Calculated properties

Crystal & Symmetry & System & Theory & Remark & Work function Φ [eV] \\
\hline
Ni$_{3}$Ti$_{2}$ & Cmcm, No. 63 & (001) face, 6.4-Å-thick slab & r2SCAN+rVV10 & - & 4.33 \\
WTa$_{2}$O$_{6}$ & P4$_{2}$/mnm, No. 136 & (001) face, 12.7-Å-thick slab & HSE06 & - & 3.73 \\
MnSeTe & P3m1 & sheet, 1 layer & SCAN+rVV10 & doubtful & 4.75 \\
Al$_{5}$NiCo$_{2}$ & I4mm, No. 107 & (100) face, 5.9-Å-thick slab & r2SCAN & - & 4.61 \\
Co$_{4}$LaB$_{4}$ & P4$_{2}$/n, No. 86 & (001) face, 5.6-Å-thick slab & PBEsol & - & 4.16 \\
GaMo$_{4}$GeC$_{2}$ & P$\bar{6}$m2, No. 187 & (11$\bar{2}$0) face, 7.7-Å-thick slab & HSE06 & - & 4.21 \\
Y5NiAu4 & P4/mmm & (101) surface, 6.9 Å film & r2SCAN+rVV10 & - & 3.46 \\
IrCa$_{2}$Sr & Cmcm, No. 63 & (001) face, 9.2-Å-thick slab & LDA & - & 1.82 \\
Co2AgCu2Al5 & Cm & (010) surface, 6.0 Å film & HSE06 & - & 4.53 \\
Mo$_{2}$NbTa & Cmm2, No. 35 & (100) face, 9.5-Å-thick slab & PBEsol & - & 3.89 \\
SrScP & P4/nmm & (100) surface, 16.6 Å film & r2SCAN+SOC & - & 3.15 \\
AlZr$_{6}$As$_{2}$ & P$\bar{6}$2m, No. 189 & (10$\bar{1}$0) face, 6.3-Å-thick slab & r2SCAN & - & 3.61 \\
HfNiAs$_{2}$ & P4/nmm, No. 129 & (100) face, 3.8-Å-thick slab & r2SCAN & - & 5.33 \\
AuBi & Fddd & (010) surface, 9.1 Å film & HISS & - & 4.46 \\
Sn$_{3}$Au$_{3}$In & R$\bar{3}$, No. 148 & (0001) face, 11.9-Å-thick slab & r2SCAN+SOC & - & 4.41 \\
TaIrZn2 & F-43m & (110) surface, 6.5 Å film & WC & - & 4.62 \\